Calculations on Sc6TcTl2 (P-62m, #189) with r2SCAN yield an electronic density of states at the Fermi level N(E_F) of 0.87 per eV per atom.
With r2SCAN, we obtain for La2Ni4Ge3Sb (P-4m2, #115) a PDOS(E_F) of antimony 5p orbitals per eV per atom of Sb of 0.21.